* rock-salt LaP (Fm-3m), P 2p core level, reference: CoP, in space group 62: DFT-r2SCAN binding energy from the Fermi level 126.35 eV, binding energy shift -3.15 eV, initial state part of the shift -3.28 eV, screening part of the shift 0.13 eV
* AlB2-type NbB2 (P6/mmm), Nb 3d5/2: DFT-HSE06 binding energy from the Fermi level 202.82 eV
* L21 Co2MnGa, Ga 2p, reference: gallium, in space group 64: DFT-r2SCAN binding energy from the Fermi level 1115.54 eV, binding energy shift -0.86 eV, initial state part of the shift -0.97 eV, screening part of the shift 0.11 eV
* calcium aluminum oxide Ca6Al7O16 (I-43d), Ca 2p3/2: DFT-HSE06 binding energy from the Fermi level 345.73 eV
* B2 TiRu (Pm-3m), Ru 3d, reference: ruthenium, in space group 194: DFT-r2SCAN binding energy from the Fermi level 280.05 eV, binding energy shift 0.05 eV, initial state part of the shift -0.28 eV, screening part of the shift 0.34 eV
* epsilon-Cu3Sn (Pmmn), Cu 2p, reference: copper, in space group 225: DFT-r2SCAN binding energy from the Fermi level 933.19 eV, binding energy shift 0.49 eV, initial state part of the shift 0.31 eV, screening part of the shift 0.18 eV
* monoclinic Nb6C5 (C2/m), Nb 3d, reference: niobium, in space group 229: DFT-r2SCAN binding energy from the Fermi level 203.87 eV, binding energy shift 1.57 eV, initial state part of the shift 1.47 eV, screening part of the shift 0.10 eV
* LaAu4Si2 (Cmmm), La 3d5/2 core level: DFT-HSE06 binding energy from the Fermi level 826.82 eV
* Mn-Fe-Al compound MnFeAl2 (P4/mmm), Al 2p3/2: DFT-HSE06 binding energy from the Fermi level 72.20 eV
* Y-Au-Sn compound Y2AuSn (Amm2), Y 3d, reference: yttrium, in space group 194: DFT-r2SCAN binding energy from the Fermi level 156.50 eV, binding energy shift 0.70 eV, initial state part of the shift 0.47 eV, screening part of the shift 0.23 eV
* cubic TiAl3, Al 2p3/2: DFT-HSE06 binding energy from the Fermi level 72.86 eV
* YRu4P12 (Im-3), Ru 3d5/2 core level: DFT-HSE06 binding energy from the Fermi level 277.76 eV
* beta-ZrSi, Si 2p, reference: silicon, in space group 227: DFT-r2SCAN binding energy from the Fermi level 98.92 eV, binding energy shift 0.13 eV, initial state part of the shift 0.39 eV, screening part of the shift -0.25 eV
* Ta4CN3 (Pm-3m), Ta 4f, reference: tantalum, in space group 229: DFT-r2SCAN binding energy from the Fermi level 23.89 eV, binding energy shift 2.29 eV, initial state part of the shift 2.37 eV, screening part of the shift -0.08 eV
* niobium telluride NbTe2 (R3m), Nb 3d, reference: niobium, in space group 229: DFT-r2SCAN binding energy from the Fermi level 203.25 eV, binding energy shift 0.95 eV, initial state part of the shift 1.22 eV, screening part of the shift -0.27 eV
* nickel tantalum sulfide NiTa3S6 (P6322), Ni 2p, reference: NiAl, in space group 221: DFT-r2SCAN binding energy from the Fermi level 852.14 eV, binding energy shift -0.66 eV, initial state part of the shift 0.46 eV, screening part of the shift -1.12 eV